Simulation summary

Task: estimate the an optimally tuned hybrid (PBE-based) result for orthorhombic Ag2HgSI2 (Cmc2_1).
Answer: optimally tuned α_SR 40.1 % and spread of the WF selected for tuning 2.84 Å²

Q: What does an optimally tuned hybrid (PBE-based) give for rhombohedral Ba4ZrO6 (R-3c)?
A: The optimally tuned α_SR is 23.4 % and the spread of the WF selected for tuning is 1.72 Å².

Task: estimate the an optimally tuned hybrid (PBE-based) result for Rb2AgTaS4 (Fddd).
Answer: optimally tuned α_SR 29.4 % and spread of the WF selected for tuning 2.25 Å²

Task: estimate the an optimally tuned hybrid (PBE-based) result for BiSe2 (C2/m).
Answer: optimally tuned α_SR 23.4 % and spread of the WF selected for tuning 3.67 Å²

Task: estimate the an optimally tuned hybrid (PBE-based) result for tetragonal Ga2AlSb3 (I-4m2).
Answer: optimally tuned α_SR 25.8 % and spread of the WF selected for tuning 3.95 Å²

Q: What does an optimally tuned hybrid (PBE-based) give for Ca3Zr2O7 (Cmc21)?
A: The optimally tuned α_SR is 27.0 % and the spread of the WF selected for tuning is 1.15 Å².

Q: What does an optimally tuned hybrid (PBE-based) give for tetragonal LiCuIn2Se4 (I-4)?
A: The optimally tuned α_SR is 32.7 % and the spread of the WF selected for tuning is 2.38 Å².

Q: What does an optimally tuned hybrid (PBE-based) give for scheelite-type AgTcO4?
A: The optimally tuned α_SR is 38.4 % and the spread of the WF selected for tuning is 1.32 Å².

Q: What does an optimally tuned hybrid (PBE-based) give for orthorhombic Mg2CdSeS2 (Cmc2_1)?
A: The optimally tuned α_SR is 37.3 % and the spread of the WF selected for tuning is 2.62 Å².

Q: What does an optimally tuned hybrid (PBE-based) give for monoclinic Cu3GeP7 (P2_1/m)?
A: The optimally tuned α_SR is 17.1 % and the spread of the WF selected for tuning is 2.57 Å².

Q: What does an optimally tuned hybrid (PBE-based) give for monoclinic In3SbS6 (P2_1/m)?
A: The optimally tuned α_SR is 26.1 % and the spread of the WF selected for tuning is 2.43 Å².

Q: What does an optimally tuned hybrid (PBE-based) give for monoclinic Sr2ScSbO6 (P2_1/c)?
A: The optimally tuned α_SR is 26.3 % and the spread of the WF selected for tuning is 1.11 Å².

Task: estimate the an optimally tuned hybrid (PBE-based) result for triclinic TlSbSeS (P-1).
Answer: optimally tuned α_SR 23.5 % and spread of the WF selected for tuning 3.37 Å²

Task: estimate the an optimally tuned hybrid (PBE-based) result for orthorhombic MgSeO4 (Cmcm).
Answer: optimally tuned α_SR 31.1 % and spread of the WF selected for tuning 1.59 Å²

Q: What does an optimally tuned hybrid (PBE-based) give for GaAl2N3 (Cmc21)?
A: The optimally tuned α_SR is 27.1 % and the spread of the WF selected for tuning is 1.29 Å².

Task: estimate the an optimally tuned hybrid (PBE-based) result for stannite-type CuZn2InS4.
Answer: optimally tuned α_SR 27.1 % and spread of the WF selected for tuning 0.67 Å²

Task: estimate the an optimally tuned hybrid (PBE-based) result for monoclinic Zn2HfO4 (C2/m).
Answer: optimally tuned α_SR 27.3 % and spread of the WF selected for tuning 1.01 Å²

Task: estimate the an optimally tuned hybrid (PBE-based) result for triclinic Ag2Te4O11 (P-1).
Answer: optimally tuned α_SR 44.8 % and spread of the WF selected for tuning 0.70 Å²

Task: estimate the an optimally tuned hybrid (PBE-based) result for ZnBeGe2N4 (I-4).
Answer: optimally tuned α_SR 21.9 % and spread of the WF selected for tuning 1.46 Å²

Q: What does an optimally tuned hybrid (PBE-based) give for orthorhombic perovskite LaYO3?
A: The optimally tuned α_SR is 24.7 % and the spread of the WF selected for tuning is 1.29 Å².

Task: estimate the an optimally tuned hybrid (PBE-based) result for rhombohedral PbY4Ti3O14 (R-3m).
Answer: optimally tuned α_SR 22.0 % and spread of the WF selected for tuning 1.24 Å²

Task: estimate the an optimally tuned hybrid (PBE-based) result for zircon-type LuVO4 (I4_1/amd).
Answer: optimally tuned α_SR 23.1 % and spread of the WF selected for tuning 1.10 Å²

Q: What does an optimally tuned hybrid (PBE-based) give for wurtz-kesterite Cu2ZnSiS4?
A: The optimally tuned α_SR is 26.1 % and the spread of the WF selected for tuning is 4.18 Å².

Q: What does an optimally tuned hybrid (PBE-based) give for AgBiF4 (P4/mmm)?
A: The optimally tuned α_SR is 47.6 % and the spread of the WF selected for tuning is 1.52 Å².